DFT results

| formula | space group | system | functional | remark | result |
|---|---|---|---|---|---|
| In2MnZnF6 | Fm-3m | +2% biaxial strain in the (110) plane | DFT-r2SCAN | - | maximum site-projected spin moment 4.436 μB; strain energy E_s 3.439 meV per atom; half-trace of the in-plane stress tensor (compression negative) 1.891 GPa |
| CoMnCr₄Se₈ | F4̄3m | - | DFT-HSE06 | not the ground state | maximum site-projected spin moment 4.488 μB |
| FeAs2O | Pmc21 | - | HSE06+D3(BJ) | - | maximum site-projected spin moment 3.510 μB |
| Sc₃CoIn₂ | P4/mmm | ε_biax = -2.4% in the (110) plane | PBEsol+SOC | - | maximum site-projected spin moment 0.796 μB; largest orbital moment magnitude on any atom 0.037 μB |
| MnGa₂S₃O | P1 | - | mBJ | - | maximum site-projected spin moment 4.366 μB |
| ZrVBr₆ | P3̄1m | at a pressure of 4.5 GPa | PBEsol+SOC | - | maximum site-projected spin moment 2.292 μB; largest orbital moment magnitude on any atom 0.002 μB |
| ZrVS₄ | P2/m | - | HSE06+D3(BJ) | - | maximum site-projected spin moment 1.070 μB |
| CrRu2Si | R-3m | - | DFT (LDA) | - | maximum site-projected spin moment 1.948 μB |